First-principles data

amorphous-phase Ru72W18C10, melt-quenched, static structure by PBEsol + Kubo-Greenwood (remark: the same calculation in r2SCAN missed its lab check on glasses; one sample is partly crystalline; a learned potential made the glass) → residual electrical resistivity ρ_res 108 μΩ-cm
HF2⁻-mediated Ge–O bond scission in the SiGe model cluster Ge(SiH3)3-OH in water, microsolvated by 3 extra waters, 1 mol/L etchant, associative route by PBE0-D3(BJ)/SMD//B3LYP-D4 (remark: this method missed its lab check; no saddle was found, so a constrained structure stands in for it) → free energy of the second transition state (Ge–O bond breaking) relative to the isolated reactants at 25 °C 39.6 kJ mol⁻¹
amorphous gallium-zinc oxide (2:1 Ga:Zn), O atom (neighbours Ga at 1.99 Å (which has 6 O), Ga at 2.01 Å (4 O), Zn at 2.08 Å (4 O), Ga at 2.17 Å (5 O); 2.62 Å from the defect) at an O vacancy (charge +1; the missing O was bonded to 2 Ga and 1 Zn; nearest metals Ga at 1.7 Å, Ga at 1.8 Å, Zn at 2.1 Å, Zn at 3.1 Å and Ga at 3.3 Å) by r2SCAN (remark: not checked against measurements; a learned potential made the glass; this form is never the stable one in HSE06) → oxygen-17 isotropic hyperfine coupling (HFC) -85.0 MHz, ¹⁷O hyperfine principal value (smallest in magnitude) -66.0 MHz, intermediate-magnitude principal value of the ¹⁷O hyperfine tensor -67.0 MHz, ¹⁷O HFC tensor principal value of greatest magnitude -121 MHz
InAs (F-43m) with Sc on 3.12% of the In sites (5.6×10²⁰ cm⁻³), periodic array of neutral dopants, at the undoped r2SCAN+rVV10 lattice, no spin-orbit coupling by r2SCAN (remark: not checked against measurements) → impurity scattering potential for electrons (rms matrix element times cell volume) at q = 0.90 Å⁻¹ and 1.27 eV from the conduction band edge 100 eV Å³
4H-SiC, Al_Si–V_Si, on a hexagonal Si lattice site and a quasi-cubic Si lattice site, respectively, total spin moment 3 μB in the -2 charge state and 2 μB in the -3 charge state by r2SCAN (remark: the spin is unsure; the pair isn't bound at some charges; such values missed their lab check) → E_rel (q = -2, from the q = -3 geometry) 0.31 eV, HR factor, q = -2, starting at the q = -3 geometry 4.5, effective phonon energy at charge -2, -2/-3 configuration coordinate 59 meV, E_rel (q = -3, from the q = -2 geometry) 0.31 eV, HR factor, q = -3, starting at the q = -2 geometry 4.4, effective phonon energy at charge -3, -2/-3 configuration coordinate 61 meV
a single Ag adatom on Pt(111) under 3% of biaxial compression by transition-state theory on PBEsol with r2SCAN+rVV10's prefactor (remark: not checked against measurements; only a scale, as the barrier is under 3 kT) → surface-diffusion hop rate per path, lowest-barrier direction, 250 °C 1.5e+11 s⁻¹, surface-diffusion hop rate per path, lowest-barrier direction, 400 °C 2.4e+11 s⁻¹
atomic Cl adsorbed on Ni-terminated δ-Ni2Si(100) (axes b < a < c) precovered with 22.9 Ni per nm², surface cell area 1.05 nm² by optB88-vdW//rev-vdW-DF2 (remark: the same calculation in rev-vdW-DF2 missed its lab check on clean surfaces) → E_ads (negative if bound) -3.79 eV, ΔΔE_ads vs. clean surface (positive = weaker binding) -0.28 eV
the reaction N2H4* → NH2NH* + H* on Ir(111) precovered with 1.9 acac per nm², 1.61 nm² cell, acac: acetylacetonate by rev-vdW-DF2 → length of the breaking N-H bond in the transition state 1.45 angstrom, magnitude of the TS imaginary frequency with the slab atoms held fixed 1097 cm⁻¹, total net Bader charge of the adsorbed species in the TS geometry 0.05 e, zero-point vibrational energy correction to the forward reaction barrier -0.20 eV